Calculated properties

compound  space group  case  functional  remark  result
CaAuInGa(100)  C2/m  10.4 Å film  HSE  doubtful  electronic DOS in a window of about ±0.2 eV centered on the Fermi energy 0.324 states/eV per atom
Mo2RhNi(100)  I4/mmm  5.6 Å film  r²SCAN  -  surface formation energy 2.95 J/m²
CoAg2Cu3  P-3m1  -  GGA-PBEsol  -  magnetic moment per atom 0.26 Bohr magnetons per atom
MnFe3Co3  Fmm2  -  r²SCAN  -  electronic DOS in a window of about ±0.4 eV centered on the Fermi energy 0.626 states/eV per atom; spin polarization around the Fermi energy -17.42 %; maximum site-projected spin moment 2.773 μB
MgNiP  P63/mmc  P-site B (B_P), 1 in 8  AM05  doubtful  ΔE_sub 2.04 eV
In4Sn  P4/nbm  (101) surface, 9.2 Å film  DFT-LDA  -  electronic DOS in a window of about ±0.2 eV centered on the Fermi energy 0.419 states/eV per atom
Hf3Ta2Se10  C2/m  two-dimensional crystal, 1 layer  optB88-vdW  -  electronic DOS in a window of about ±0.2 eV centered on the Fermi energy 0.354 states/eV per atom
NaLa2FeO6  R-3  -  mBEEF  -  maximum site-projected spin moment 2.482 μB
FePt6Cu  P4/mmm  -  SOGGA  -  electronic DOS in a window of about ±0.4 eV centered on the Fermi energy 0.887 states/eV per atom; spin polarization around the Fermi energy -10.16 %; maximum site-projected spin moment 3.177 μB
InGa3Al2P6(100)  C2  5.9 Å film  N12-SX  -  calculated band gap 1.18 eV
Ca6NbO8  Fm-3m  neutral O vacancy (5-fold site), 30-atom cell, from the pure elements  r²SCAN  -  formation energy E_f 6.87 eV
CoNi4Cu3  P2/m  neutral N at an interstitial site (N_i), 32-atom cell, from the pure elements  GGA-PBEsol  -  formation energy E_f -0.05 eV
Ti3W2Zn  P4/mmm  -  HSE  -  electronic DOS in a window of about ±0.2 eV centered on the Fermi energy 0.925 states/eV per atom
NiSn2(100)  Pnma  10.1 Å film  MACE-MPA-0 (machine-learned potential)  -  surface formation energy 0.72 J/m²
Sc3RuGa2Al3  P31m  neutral vacant Al site (Va_Al), 27-atom cell  r²SCAN  -  average outward relaxation of the first-neighbor shell around the defect -0.040 angstrom; largest displacement magnitude among host-lattice atoms 0.102 angstrom
Hf5Co2Sb  Fmmm  -  r²SCAN  -  electronic DOS in a window of about ±0.4 eV centered on the Fermi energy 0.913 states/eV per atom
Hf2SSe3  Pmn21  two-dimensional crystal, 2 layers  mTASK  doubtful  electron affinity 4.46 eV
CoPdCuSn(11-20)  P3m1  3.9 Å film  r²SCAN  -  magnetic moment per atom 0.52 Bohr magnetons per atom
Nb3MnSe6  P6322  Nb-site Sb (Sb_Nb) (site 2 of 2), 1 in 12  GGA-PBEsol  -  electronic DOS in a window of about ±0.4 eV centered on the Fermi energy 0.423 states/eV per atom; net magnetic moment of the simulation cell (spin only) 16.48 μB; maximum site-projected spin moment 3.862 μB
Cs2PoI6(111)  Fm-3m  20.3 Å film  BLYP+D3(BJ)  -  VBM depth below vacuum 5.19 eV
MgRh2Al  P4/mmm  Mg-site Cd (Cd_Mg), 1 in 8  MS-B86bl  doubtful: it includes the strain energy of another functional's geometry  ΔE_sub 0.88 eV
Rb2CuTaSe4(010)  Fddd  10.4 Å film  optB88-vdW  doubtful: it includes the strain energy of another functional's geometry  surface formation energy 0.37 J/m²
β-Ta2N  -  Ta-site Ge (Ge_Ta), 1 in 18  BEEF-vdW  -  electronic DOS in a window of about ±0.4 eV centered on the Fermi energy 0.368 states/eV per atom
TiNbMo(11-20)  P3m1  4.5 Å film  r²SCAN  -  mean distance to the closest neighbouring atom 2.517 angstrom; vertical distance between the film's topmost and bottommost nuclei 2.167 angstrom; minimum nearest-neighbour distance 2.509 angstrom
Fe2Pt2Pd5(010)  C2/m  3.8 Å film  HISS  doubtful: the cells may be in different spin or electronic states, so their differences needn't come from the stated change  electronic DOS in a window of about ±0.2 eV centered on the Fermi energy 0.304 states/eV per atom; spin polarization around the Fermi energy -8.67 %
In2S2Se  -  Sb substituting for Se in a sheet, 11.1% Sb  GGA-PBEsol  doubtful  net magnetic moment of the simulation cell (spin only) 1 μB
Ba4AsP  P4/mmm  -  r²SCAN  -  electronic DOS in a window of about ±0.2 eV centered on the Fermi energy 0.609 states/eV per atom
Ba3VO5  I4/mcm  -  HSE  doubtful  calculated largest eigenvalue gap in the neighborhood of the Fermi level 2.361 eV
SrAu2In  R-3m  -  HSEsol  -  electronic DOS in a window of about ±0.4 eV centered on the Fermi energy 0.383 states/eV per atom
Sr2PdZn  R3m  (11-20) surface, 8.8 Å film  HSE  doubtful: it includes the strain energy of another functional's geometry  surface formation energy 0.56 J/m²
SrAgCu(100)  I-4m2  8.5 Å film  HISS  -  work function Φ 3.08 eV
Ga5PAs4(100)  Imm2  7.9 Å film  HSE06@PBE  -  VBM depth below vacuum 5.41 eV